A surface Hf atom (bonded to 5 O, and to F of the adsorbate; 1.7 Å below the adsorbate-free surface's top heavy atom) beside reacted HF (split into F (on Hf) and H (on O)) on pristine am-HfO2 surface (adsorption density 0.84 nm⁻²) was studied in r2SCAN ΔSCF on r2SCAN+rVV10 geometries (remark: its lab check passed, but had no case like this; one small patch, and a learned potential made the glass; other products may be lower; less sure for a transition metal in a compound), where its Hf 4f7/2 binding energy shift relative to the substrate peak equals 0.32 eV, its initial-state term of ΔEB(Hf 4f7/2) relative to the substrate line equals 0.05 eV and its Hf 4f7/2 core-level shift from the substrate line (final-state part only) equals 0.27 eV.